DFT results

r²SCAN+rVV10 run on BeCd3S2Se2 in No. 160 finished: atomic volume = 24 Å3/atom
hybrid DFT (HSE06) run on PdAuCuSn2 intermetallic in No. 156 finished: atomic volume = 19 Å3/atom